DFT results

* YPt$_{2}$Pd (space group P4/mmm, #123), neutral palladium self-interstitial (Pd$_\text{i}$), 32-atom supercell: HSE06 DOS within ~0.4 eV of E$_{F}$ 0.358 states/eV per atom
* VCu$_{3}$Ru$_{5}$ (space group Imm2, #44): r²SCAN+D3(BJ)-ATM DOS within ~0.4 eV of E$_{F}$ 0.803 states/eV per atom
* LaCo$_{2}$BP (space group I4mm, #107): r²SCAN DOS within ~0.4 eV of E$_{F}$ 0.565 states/eV per atom
* β-MoGe2 (space group I4/mmm), Cd substituting for Ge, 5.56% Cd: r²SCAN+SOC DOS within ~0.4 eV of E$_{F}$ 0.311 states/eV per atom
* Ga8Al3 (space group C2/m): HSE06 DOS within ~0.4 eV of E$_{F}$ 0.326 states/eV per atom
* Ba2PtSi (space group R3m): r²SCAN DOS within ~0.4 eV of E$_{F}$ 0.727 states/eV per atom
* Sn$_{5}$Te$_{6}$ (space group C2/m, #12): HSE06 DOS within ~0.4 eV of E$_{F}$ 0.438 states/eV per atom
* PdSi$_{2}$P$_{3}$ (space group Imm2, #44), phosphorus-site arsenic (As$_\text{P}$) (next to 2 Pd and 2 Si), site fraction 1/15: rMS-RPBEl DOS within ~0.4 eV of E$_{F}$ 0.133 states/eV per atom
* Pd$_{9}$NiIn$_{2}$ (space group P4/mmm, #123), palladium-site silver (Ag$_\text{Pd}$) (site 3 of 4), site fraction 1/18: HSE06 (remark: doubtful: the cells may be in different spin or electronic states, so their differences needn't come from the stated change) DOS within ~0.4 eV of E$_{F}$ 0.400 states/eV per atom, spin polarization ratio near the Fermi energy -23.67 %, cell spin magnetic moment 4.84 Bohr magnetons
* TiAl3-type Pd$_{3}$In (space group I4/mmm, #139), indium-site yttrium (Y$_\text{In}$), with 20% yttrium: PBEsol DOS within ~0.4 eV of E$_{F}$ 0.510 states/eV per atom
* Zr$_{4}$C$_{3}$Si (space group P6$_{3}$/mmc, #194), neutral missing silicon atom (V$_\text{Si}$), 64-atom supercell: r²SCAN+D3(BJ)-ATM (remark: doubtful) DOS within ~0.4 eV of E$_{F}$ 0.230 states/eV per atom
* HfZrTaSe$_{6}$ (space group P3m1, #156), selenium-site tellurium (Te$_\text{Se}$) (site 2 of 6), site fraction 1/24: r²SCAN+D3(BJ) DOS within ~0.4 eV of E$_{F}$ 0.273 states/eV per atom
* SrMg6In6 (space group C2/m), neutral In interstitial, 26-atom cell: MS-PBEl DOS within ~0.4 eV of E$_{F}$ 0.354 states/eV per atom
* anticotunnite Mg$_{2}$Si, silicon-site gallium (Ga$_\text{Si}$), site fraction 1/16: MS-PBEl DOS within ~0.4 eV of E$_{F}$ 0.219 states/eV per atom
* La$_{2}$Rh$_{4}$InSn$_{3}$ (space group P$\bar{4}$m2, #115), neutral indium self-interstitial (In$_\text{i}$), 30-atom supercell: r²SCAN DOS within ~0.4 eV of E$_{F}$ 0.547 states/eV per atom
* CaCoCuGe$_{2}$ (space group I$\bar{4}$m2, #119): PBEsol DOS within ~0.4 eV of E$_{F}$ 0.684 states/eV per atom, spin polarization ratio near the Fermi energy -11.62 %, largest single-site spin moment (m$_{max}$) 0.424 Bohr magnetons